DD-r2SCAN gives a magnesium substitutional on hafnium adjacent to a scandium substitutional on hafnium in HfZrO$_{4}$ (hafnium zirconate) [Pc] (an ordered alloy, in its lowest form at each charge) (remark: the pair may not be bound; not checked against measurements) a defect relaxation volume in charge state -3 at E$_{F}$ = E$_{VBM}$ of 4.5 Å3, a relaxation volume for q = -3, E$_{F}$ at the CBM of -2.0 Å3, a change in formation energy per unit tensile biaxial strain in the (001) plane for charge state -3 with the Fermi level at the valence band maximum of -43 meV/% and a rate of change of formation energy with axial tensile strain, stress applied along [100] only, charge -3, electron chemical potential at the valence band maximum of 49 meV/%.
DFT (r2SCAN) predicts that a lutetium substitutional on hafnium adjacent to a sulfur substitutional on oxygen in monoclinic hafnium dioxide (in its lowest form at each charge) (remark: not checked against measurements) has a defect relaxation volume in charge state +3 at E$_{F}$ = E$_{VBM}$ of 10.1 Å3, a relaxation volume for q = +3, E$_{F}$ at the CBM of 12.7 Å3, a change in formation energy per unit tensile biaxial strain in the (001) plane for charge state +3 with the Fermi level at the valence band maximum of -263 meV/% and a rate of change of formation energy with axial tensile strain, stress applied along [100] only, charge +3, electron chemical potential at the valence band maximum of -34 meV/%.
DD-r2SCAN predicts that a beryllium substitutional on gallium adjacent to the hydrogen interstitial in β-gallia [C2/m] (in its lowest form at each charge) (remark: not checked against measurements) has a V$_{rel}$ (q = 0) of -5.9 Å3, a slope of the defect formation energy versus biaxial strain in the (001) plane (tensile positive) for charge state 0 of 113 meV/% and a formation energy change per unit tensile strain under [100] uniaxial stress, defect charge 0 of 1 meV/%.
DFT (r2SCAN) gives a carbon substitutional on phosphorus adjacent to phosphorus on the indium site in InP (indium monophosphide) (in its lowest form at each charge) a V$_{rel}$ (q = 0) of -35.5 Å3, a lower bound over defect orientations of the formation energy change per unit tensile biaxial strain in the (001) plane, defect charge 0 of 138 meV/%, a largest (most positive or least negative) strain derivative of the formation energy among defect orientations, (001) biaxial tension, q = 0 of 138 meV/%, a strain derivative of the defect formation energy for uniaxial stress along [110] (tensile strain positive), charge state 0, minimum over defect orientations of 58 meV/% and a strain sensitivity of the defect formation energy under [110] uniaxial tensile stress, signed maximum over orientations (q = 0) of 79 meV/%.
hybrid DFT (HSE06) predicts that a lanthanum substitutional on hafnium adjacent to a phosphorus substitutional on silicon in zircon-type hafnium(IV) silicate (in its lowest form at each charge) (remark: not checked against measurements) has a defect relaxation volume in charge state +1 at E$_{F}$ = E$_{VBM}$ of 14.9 Å3 and a relaxation volume for q = +1, E$_{F}$ at the CBM of 18.8 Å3.
DD-r2SCAN predicts that a beryllium substitutional on aluminum adjacent to a lithium substitutional on aluminum in AlN (aluminium nitride) (in its lowest form at each charge) (remark: the spin is unsure; not checked against measurements) has a V$_{rel}$ (q = 0) of 0.6 Å3, a slope of the defect formation energy versus biaxial strain in the (001) plane (tensile positive) for charge state 0 of -19 meV/%, a strain derivative of the defect formation energy for uniaxial stress along [100] (tensile strain positive), charge state 0, minimum over defect orientations of -11 meV/% and a strain sensitivity of the defect formation energy under [100] uniaxial tensile stress, signed maximum over orientations (q = 0) of -2 meV/%.
hybrid DFT (HSE06) predicts that S on Ge's site next to Sn on Ge's site in diamond-cubic Ge [Fd-3m] (in its lowest form at each charge) has a defect relaxation volume in charge state +2 at E$_{F}$ = E$_{VBM}$ of 13.8 Å3, a relaxation volume for q = +2, E$_{F}$ at the CBM of 30.0 Å3, a change in formation energy per unit tensile biaxial strain in the (001) plane for charge state +2 with the Fermi level at the valence band maximum of -81 meV/%, a rate of change of the formation energy with uniaxial-stress tensile strain along [110], q = +2, Fermi energy at the valence band edge, lowest value over orientations of -43 meV/% and a max ∂E$_{form}$/∂ε for [110] uniaxial stress, tension positive, maximum taken over orientations, charge state q = +2, ε$_{F}$ = VBM of -36 meV/%.
DD-r2SCAN gives a calcium substitutional on aluminum adjacent to a silicon substitutional on aluminum in alpha-aluminium oxide [R$\bar{3}$c] (in its lowest form at each charge) (remark: not checked against measurements) a defect relaxation volume in charge state +1 at E$_{F}$ = E$_{VBM}$ of 9.1 Å3 and a relaxation volume for q = +1, E$_{F}$ at the CBM of 17.2 Å3.
DFT (r2SCAN) predicts that Zn on Ga's site next to interstitial Li in wurtzite GaN [P63mc] (in its lowest form at each charge) (remark: not checked against measurements) has a V$_{rel}$ (q = 0) of 5.7 Å3, a slope of the defect formation energy versus biaxial strain in the (001) plane (tensile positive) for charge state 0 of -114 meV/%, a strain derivative of the defect formation energy for uniaxial stress along [100] (tensile strain positive), charge state 0, minimum over defect orientations of -41 meV/% and a strain sensitivity of the defect formation energy under [100] uniaxial tensile stress, signed maximum over orientations (q = 0) of -33 meV/%.
DFT (r2SCAN) gives the manganese interstitial in C-type yttrium(III) oxide (in the lowest form on its migration path) (remark: depends on the cell's size; a rival form or path lies close; an unsure charge correction; not checked against measurements) a defect relaxation volume in charge state +3 at E$_{F}$ = E$_{VBM}$ of 13.4 Å3 and a relaxation volume for q = +3, E$_{F}$ at the CBM of 26.5 Å3.
hybrid DFT (HSE06) gives a tantalum substitutional on zirconium adjacent to a missing zirconium atom in monoclinic zirconium oxide (in its lowest form at each charge) (remark: not checked against measurements) a defect relaxation volume in charge state -3 at E$_{F}$ = E$_{VBM}$ of 2.1 Å3, a relaxation volume for q = -3, E$_{F}$ at the CBM of 3.8 Å3, a change in formation energy per unit tensile biaxial strain in the (001) plane for charge state -3 with the Fermi level at the valence band maximum of -184 meV/% and a rate of change of formation energy with axial tensile strain, stress applied along [100] only, charge -3, electron chemical potential at the valence band maximum of -128 meV/%.
DFT (r2SCAN) predicts that the rearranged defect that replaces one Au with N in AlAu [P2$_{1}$/m] (cell with β = 92°) has an Ω$_{rel}$ (supercell size: 240 sites) of -3.8 Å3, a minimum interatomic distance between the defect atom and Al of 1.86 Å and a Q$_{Bader}$(N), defect atom of -2.54 e.